DFT results

When the (201) facet of LaYAl2O6 (space group No. 26) is calculated with r2SCAN, the surface energy is 1.63 J/m².
We ran HSE06 on Tm2SiO5 (space group P21/c) (remark: 4f levels left out) and found that its calculated band gap is 6.52 eV.
When Zr3TeO8 (space group Pc) is calculated with r2SCAN, the energy of formation is -3.02 eV per atom.
When Ra5Hg3Sb (space group Cmmm) is calculated with r2SCAN+rVV10, the density is 8.19 g/cm³, the energy above competing phases is 55 meV/atom, the cohesive energy is 2.11 eV/atom and the states at Fermi level is 0.58 per eV per atom.